First-principles data

Task: estimate the r2SCAN+rVV10 result for NaSb(PO4)2 (R-3, No. 148).
Answer: crystallographic density D_x 3.86 g/cm^3, formation energy ΔE_cp relative to the most competing phases 28 meV/atom and cohesion energy 4.97 eV/atom

Q: What does r2SCAN+rVV10 give for BeZnGe2As4 (I-4, No. 82)?
A: The crystallographic density D_x is 5.16 g/cm^3, the formation energy ΔE_cp relative to the most competing phases is 9 meV/atom and the cohesion energy is 3.46 eV/atom.

Task: estimate the r2SCAN meta-GGA result for Hf2NiSi2 (C2/m).
Answer: crystallographic density D_x 10.14 g/cm^3, formation energy ΔE_cp relative to the most competing phases -2 meV/atom, cohesion energy 6.24 eV/atom and electronic density of states at the Fermi level N(E_F) 0.56 per eV per atom

Q: What does rev-vdW-DF2 give for YIn2Se4 (R-3m, No. 166)?
A: The crystallographic density D_x is 5.09 g/cm^3, the formation energy ΔE_cp relative to the most competing phases is 95 meV/atom and the electronic density of states at the Fermi level N(E_F) is 0.52 per eV per atom.

Task: estimate the r2SCAN meta-GGA result for Cs2CaF4 (I4/mmm, No. 139).
Answer: crystallographic density D_x 4.23 g/cm^3, formation energy ΔE_cp relative to the most competing phases -2 meV/atom and cohesion energy 4.49 eV/atom

Q: What does r2SCAN+U give for Sr16Co7CrNb8O48 (C2/m, No. 12)?
A: The crystallographic density D_x is 5.92 g/cm^3 and the formation energy ΔE_cp relative to the most competing phases is 0 meV/atom.

Q: What does DFT (PBEsol) give for PrPa15N16 (Im-3m)?
A: The crystallographic density D_x is 13.39 g/cm^3, the formation energy ΔE_cp relative to the most competing phases is 13 meV/atom and the electronic density of states at the Fermi level N(E_F) is 0.61 per eV per atom.

Q: What does r2SCAN meta-GGA give for CuGaGeS3 (P1) (no spin)?
A: The crystallographic density D_x is 3.82 g/cm^3 and the cohesion energy is 3.64 eV/atom.

Q: What does r2SCAN meta-GGA give for ScSe2 (C2/m, No. 12)?
A: The crystallographic density D_x is 4.59 g/cm^3, the formation energy ΔE_cp relative to the most competing phases is 58 meV/atom and the cohesion energy is 4.61 eV/atom.

Q: What does r2SCAN meta-GGA give for Mg7Hf2Ni2 (Cmmm, No. 65)?
A: The crystallographic density D_x is 4.86 g/cm^3, the formation energy ΔE_cp relative to the most competing phases is 29 meV/atom, the cohesion energy is 3.24 eV/atom and the electronic density of states at the Fermi level N(E_F) is 0.42 per eV per atom.

Task: estimate the r2SCAN meta-GGA result for Mg2HgSe3 (Cmc21, No. 36).
Answer: crystallographic density D_x 4.93 g/cm^3, formation energy ΔE_cp relative to the most competing phases 13 meV/atom and cohesion energy 2.97 eV/atom

Task: estimate the r2SCAN meta-GGA result for CuMg7In8F40 (P-1, No. 2).
Answer: crystallographic density D_x 4.33 g/cm^3, formation energy ΔE_cp relative to the most competing phases 24 meV/atom and cohesion energy 4.37 eV/atom

Q: What does r2SCAN meta-GGA give for Sc10Sn3Te3 (P-62m, No. 189)?
A: The crystallographic density D_x is 5.35 g/cm^3, the formation energy ΔE_cp relative to the most competing phases is 36 meV/atom, the cohesion energy is 4.41 eV/atom and the electronic density of states at the Fermi level N(E_F) is 0.52 per eV per atom.

Q: What does DFT (PBEsol) give for HfPtSi (Pnma, No. 62)?
A: The crystallographic density D_x is 14.09 g/cm^3, the formation energy ΔE_cp relative to the most competing phases is -99 meV/atom and the electronic density of states at the Fermi level N(E_F) is 0.09 per eV per atom.

Task: estimate the r2SCAN+rVV10 result for ordered AuGa0.5Al0.5Se2 (I-4, No. 82).
Answer: crystallographic density D_x 6.97 g/cm^3, formation energy ΔE_cp relative to the most competing phases 112 meV/atom and cohesion energy 3.59 eV/atom

Q: What does r2SCAN meta-GGA give for niobium diarsenide (C2/m, No. 12)?
A: The crystallographic density D_x is 7.38 g/cm^3, the formation energy ΔE_cp relative to the most competing phases is -80 meV/atom, the cohesion energy is 4.67 eV/atom and the electronic density of states at the Fermi level N(E_F) is 0.07 per eV per atom.
Experiment gives it a density of 7.41 g/cm³ (monoclinic).

Q: What does r2SCAN+rVV10 give for InNb3O9 (Cc)?
A: The crystallographic density D_x is 5.63 g/cm^3, the formation energy ΔE_cp relative to the most competing phases is 36 meV/atom and the cohesion energy is 6.44 eV/atom.

Q: What does r2SCAN meta-GGA give for FeNi12Ge3 (Im-3m, No. 229)?
A: The crystallographic density D_x is 9.24 g/cm^3, the formation energy ΔE_cp relative to the most competing phases is 22 meV/atom, the cohesion energy is 4.70 eV/atom and the electronic density of states at the Fermi level N(E_F) is 0.68 per eV per atom.

Q: What does r2SCAN+rVV10 give for Na2Mg3I8 (R-3m, No. 166)?
A: The crystallographic density D_x is 4.07 g/cm^3, the formation energy ΔE_cp relative to the most competing phases is 38 meV/atom and the cohesion energy is 2.75 eV/atom.

Q: What does r2SCAN+rVV10 give for Zn3PI2Br (Pm)?
A: The crystallographic density D_x is 4.78 g/cm^3, the formation energy ΔE_cp relative to the most competing phases is 10 meV/atom and the cohesion energy is 2.45 eV/atom.

Task: estimate the r2SCAN meta-GGA result for thorium titanate (C2/m, No. 12).
Answer: crystallographic density D_x 6.06 g/cm^3, formation energy ΔE_cp relative to the most competing phases 0 meV/atom and cohesion energy 7.21 eV/atom
When it is measured, the density is 6.08 g/cm³ (synthetic, solid-state reaction at 1610 C, X-ray diffraction).

Q: What does r2SCAN meta-GGA give for CaInBr3 (Cmcm, No. 63)?
A: The crystallographic density D_x is 4.00 g/cm^3, the formation energy ΔE_cp relative to the most competing phases is -2 meV/atom and the cohesion energy is 3.39 eV/atom.

Task: estimate the r2SCAN meta-GGA result for Ni5Al6 (P-3m1, No. 164).
Answer: crystallographic density D_x 5.47 g/cm^3, formation energy ΔE_cp relative to the most competing phases 18 meV/atom, cohesion energy 4.72 eV/atom and electronic density of states at the Fermi level N(E_F) 0.41 per eV per atom

Q: What does r2SCAN meta-GGA give for BaCu3O4 (Cmmm, No. 65)?
A: The crystallographic density D_x is 5.45 g/cm^3, the formation energy ΔE_cp relative to the most competing phases is 11 meV/atom and the cohesion energy is 4.44 eV/atom.